Relaxed structures from a DFT study of these cases:
- the reaction Zn* + F* + CH3OH(g) → Zn(OCH3)* + HF(g) at the added Zn atom (originally bonded to 5 F) on ZnF2(110) with one added ZnF2 unit
- the reaction Zn(OCH3)* + F* → ZnF(OCH3)(g) at the added Zn atom (originally bonded to 5 F) on ZnF2(110) with one added ZnF2 unit
- the reaction Zn* + 2 F* → ZnF2(g) at the added Zn atom (originally bonded to 5 F) on ZnF2(110) with one added ZnF2 unit
- the reaction Zn* + 2 F* + CH3OH(g) → ZnF(OCH3)(g) + HF(g) at the added Zn atom (originally bonded to 5 F) on ZnF2(110) with one added ZnF2 unit
- the etch reaction ZnF2(s) + CH3OH(g) → ZnF(OCH3)(g) + HF(g) of bulk ZnF2 (P42/mnm)
- the reaction Zn* + F* + Si(CH3)3(OCH3)(g) → Zn(OCH3)* + SiF(CH3)3(g) at the added Zn atom (originally bonded to 5 F) on ZnF2(110) with one added ZnF2 unit
- the reaction Zn* + 2 F* + Si(CH3)3(OCH3)(g) → ZnF(OCH3)(g) + SiF(CH3)3(g) at the added Zn atom (originally bonded to 5 F) on ZnF2(110) with one added ZnF2 unit
- the added Zn atom (originally bonded to 5 F) carrying 1 OCH3 (the surface has 1 F fewer) on ZnF2(110) with one added ZnF2 unit

They can include metastable forms and reference structures, such as a clean host or a free molecule. Learned potentials proposed many of the starting structures, and made any amorphous part.

A slab (CF97H3OZn49), relaxed in r2SCAN+rVV10 with the first 40 atoms held:
151
Lattice="13.2354 0 0 6.6177 12.4841 0 0 0 30" pbc="T T F"
F 0.038 0 6
F 6.654 0 6
F 6.655 3.121 6
F 13.273 3.121 6
F 6.655 6.242 6
F 13.272 6.242 6
F 6.656 9.364 6
F 13.272 9.363 6
F 4.474 1.561 6.997
F 11.092 1.561 6.997
F 4.474 4.682 6.997
F 11.091 4.682 6.997
F 4.474 7.803 6.997
F 11.091 7.803 6.997
F 11.091 10.924 6.997
F 17.709 10.924 6.997
Zn 6.56 1.561 7.133
Zn 13.178 1.561 7.133
Zn 6.56 4.682 7.133
Zn 13.178 4.682 7.133
Zn 6.56 7.803 7.133
Zn 13.178 7.803 7.133
Zn 6.56 10.924 7.133
Zn 13.178 10.924 7.133
F 2.024 1.561 7.246
F 8.642 1.561 7.245
F 8.642 4.682 7.246
F 15.259 4.682 7.246
F 8.642 7.803 7.246
F 15.259 7.803 7.245
F 8.642 10.924 7.246
F 15.259 10.924 7.246
Zn 3.267 0 7.312
Zn 9.885 0 7.311
Zn 3.267 3.121 7.311
Zn 9.884 3.121 7.311
Zn 9.884 6.242 7.312
Zn 16.502 6.242 7.311
Zn 9.884 9.363 7.312
Zn 16.502 9.363 7.311
F 13.079 6.255 8.544
F 13.076 9.35 8.542
F 13.078 0.001 8.557
F 6.458 3.121 8.557
F 13.078 3.129 8.56
F 6.462 6.247 8.56
F 6.461 9.361 8.56
F 13.076 12.479 8.557
F 10.026 0.004 9.26
F 3.403 3.119 9.262
F 10.026 3.141 9.261
F 3.376 6.247 9.266
F 10.03 6.279 9.289
F 10.027 9.333 9.295
F 16.614 9.357 9.266
F 10.019 12.459 9.264
F 1.317 1.563 10.422
F 7.935 1.561 10.42
F 7.931 4.682 10.442
F 14.558 4.677 10.419
F 14.561 10.933 10.403
Zn 3.305 1.557 10.538
Zn 9.924 1.561 10.54
Zn 13.225 6.219 10.509
F 7.939 7.805 10.497
F 14.544 7.799 10.505
Zn 13.227 9.389 10.501
F 7.933 10.921 10.452
Zn 0.001 -0.001 10.559
Zn 6.617 0.012 10.563
Zn 6.615 3.123 10.56
Zn 13.234 3.11 10.567
Zn 3.308 4.677 10.553
Zn 9.922 4.701 10.574
Zn 6.618 6.242 10.559
Zn 16.546 7.802 10.555
Zn 6.616 9.364 10.557
Zn 9.923 10.901 10.597
Zn 16.544 10.928 10.552
F 5.291 1.561 10.671
F 11.911 1.559 10.674
F 5.285 4.678 10.653
F 11.924 4.678 10.673
F 5.288 7.802 10.657
Zn 9.93 7.812 10.692
F 11.95 7.802 10.74
F 11.922 10.932 10.668
F 18.522 10.93 10.655
F 3.191 0.03 11.83
F 9.816 3.094 11.822
F 3.2 3.129 11.857
F 9.839 6.201 11.904
F 16.464 6.241 11.859
F 9.854 9.404 11.941
F 16.464 9.364 11.857
F 16.437 12.475 11.855
F 13.487 6.135 12.539
F 13.493 9.479 12.508
F 0.126 0.019 12.559
F 6.811 0.023 12.565
F 6.732 3.106 12.559
F 13.426 3.1 12.571
F 6.67 6.212 12.555
F 6.672 9.392 12.553
F 11.352 7.778 13.599
Zn 13.42 7.815 13.568
F 11.268 4.603 13.722
F 11.272 11.008 13.731
Zn 3.369 0.035 13.779
Zn 3.304 3.14 13.809
Zn 9.99 3.085 13.774
Zn 3.398 6.237 13.802
Zn 16.637 9.372 13.8
Zn 16.544 12.469 13.807
F 11.213 1.534 13.888
F 4.588 1.589 13.886
F 4.571 4.66 13.932
Zn 9.915 6.185 13.921
F 8.725 7.796 13.868
F 17.814 10.95 13.921
Zn 6.666 1.554 13.996
Zn 13.286 1.575 14.004
F 8.731 4.563 14.037
Zn 6.678 4.661 13.994
Zn 13.253 4.689 14.003
F 4.6 7.804 13.955
Zn 6.708 7.805 13.961
F 15.382 7.802 14.048
Zn 9.96 9.41 13.986
Zn 13.264 10.928 13.997
Zn 6.684 10.951 13.975
F 8.752 1.532 14.133
F 2.131 1.593 14.144
F 8.74 11.035 14.073
F 15.335 4.745 14.163
F 15.347 10.866 14.159
F 13.194 0.018 15.138
F 6.564 3.104 15.138
F 6.631 6.241 15.11
F 13.116 6.468 15.131
F 13.133 9.172 15.064
F 6.619 9.377 15.105
F 13.22 12.459 15.147
F 13.211 3.161 15.152
Zn 11.688 7.769 15.737
F 10.442 6.292 15.777
O 10.447 9.202 15.872
H 8.661 9.927 16.632
H 8.822 8.162 16.702
C 9.361 9.108 16.807
H 9.753 9.189 17.823

A slab (CF97H3OZn49), relaxed in r2SCAN+rVV10 with the first 40 atoms held:
151
Lattice="13.2354 0 0 6.6177 12.4841 0 0 0 30" pbc="T T F"
F 0.038 0 6
F 6.654 0 6
F 6.655 3.121 6
F 13.273 3.121 6
F 6.655 6.242 6
F 13.272 6.242 6
F 6.656 9.364 6
F 13.272 9.363 6
F 4.474 1.561 6.997
F 11.092 1.561 6.997
F 4.474 4.682 6.997
F 11.091 4.682 6.997
F 4.474 7.803 6.997
F 11.091 7.803 6.997
F 11.091 10.924 6.997
F 17.709 10.924 6.997
Zn 6.56 1.561 7.133
Zn 13.178 1.561 7.133
Zn 6.56 4.682 7.133
Zn 13.178 4.682 7.133
Zn 6.56 7.803 7.133
Zn 13.178 7.803 7.133
Zn 6.56 10.924 7.133
Zn 13.178 10.924 7.133
F 2.024 1.561 7.246
F 8.642 1.561 7.245
F 8.642 4.682 7.246
F 15.259 4.682 7.246
F 8.642 7.803 7.246
F 15.259 7.803 7.245
F 8.642 10.924 7.246
F 15.259 10.924 7.246
Zn 3.267 0 7.312
Zn 9.885 0 7.311
Zn 3.267 3.121 7.311
Zn 9.884 3.121 7.311
Zn 9.884 6.242 7.312
Zn 16.502 6.242 7.311
Zn 9.884 9.363 7.312
Zn 16.502 9.363 7.311
F 13.079 6.254 8.544
F 13.076 9.35 8.541
F 13.079 0 8.557
F 6.459 3.121 8.557
F 13.079 3.129 8.559
F 6.463 6.247 8.56
F 6.462 9.361 8.559
F 13.077 12.478 8.556
F 10.026 0.003 9.261
F 3.404 3.119 9.261
F 10.027 3.141 9.26
F 3.377 6.247 9.266
F 10.031 6.279 9.289
F 10.028 9.332 9.294
F 16.614 9.357 9.266
F 10.02 12.46 9.264
F 1.318 1.563 10.42
F 7.936 1.561 10.42
F 7.932 4.682 10.442
F 14.559 4.677 10.418
F 7.934 10.92 10.449
F 14.562 10.933 10.403
Zn 3.306 1.558 10.538
Zn 9.925 1.561 10.54
Zn 13.226 6.219 10.509
F 7.94 7.805 10.496
F 14.545 7.799 10.505
Zn 13.228 9.388 10.501
Zn 6.618 0.012 10.563
Zn 6.616 3.123 10.56
Zn 13.235 3.11 10.567
Zn 3.308 4.678 10.554
Zn 9.923 4.7 10.574
Zn 6.619 6.241 10.559
Zn 16.547 7.802 10.556
Zn 6.617 9.363 10.557
Zn 9.924 10.901 10.596
Zn 16.545 10.927 10.552
Zn 6.62 12.483 10.559
F 5.292 1.561 10.671
F 11.912 1.559 10.675
F 5.286 4.677 10.651
F 11.925 4.677 10.674
F 5.288 7.802 10.655
Zn 9.93 7.811 10.691
F 11.951 7.802 10.74
F 11.923 10.932 10.668
F 18.523 10.93 10.655
F 3.191 0.03 11.828
F 9.817 3.094 11.822
F 3.201 3.13 11.857
F 9.84 6.2 11.904
F 16.465 6.241 11.859
F 9.856 9.405 11.939
F 16.465 9.364 11.857
F 16.437 12.475 11.855
F 13.488 6.135 12.538
F 13.493 9.479 12.507
F 0.126 0.019 12.559
F 6.812 0.024 12.565
F 6.735 3.107 12.559
F 13.425 3.1 12.571
F 6.671 6.213 12.554
F 6.671 9.392 12.553
F 11.353 7.777 13.6
Zn 13.42 7.815 13.568
F 11.268 4.605 13.722
F 11.272 11.009 13.729
Zn 3.369 0.036 13.777
Zn 3.308 3.14 13.81
Zn 9.992 3.085 13.774
Zn 3.396 6.237 13.803
Zn 16.638 9.372 13.801
Zn 16.544 12.469 13.808
F 11.213 1.533 13.885
F 4.59 1.588 13.883
F 4.572 4.662 13.934
Zn 9.913 6.184 13.921
F 8.726 7.797 13.863
F 17.815 10.95 13.921
Zn 6.668 1.553 13.997
Zn 13.288 1.575 14.003
F 8.731 4.561 14.037
Zn 6.68 4.661 13.995
Zn 13.254 4.689 14.003
F 4.6 7.804 13.958
Zn 6.709 7.805 13.96
F 15.382 7.803 14.047
Zn 9.959 9.411 13.984
Zn 13.264 10.928 13.998
Zn 6.685 10.951 13.977
F 8.753 1.532 14.135
F 2.133 1.594 14.147
F 8.74 11.037 14.07
F 15.335 4.745 14.164
F 15.348 10.866 14.159
F 13.191 0.019 15.138
F 6.562 3.103 15.138
F 6.642 6.243 15.11
F 13.115 6.467 15.13
F 13.132 9.171 15.064
F 6.621 9.377 15.104
F 13.222 12.459 15.147
F 13.208 3.161 15.152
Zn 11.685 7.768 15.735
F 10.436 6.294 15.778
O 10.446 9.203 15.868
H 8.774 8.208 16.662
H 8.705 9.981 16.672
C 9.361 9.119 16.804
H 9.76 9.133 17.821
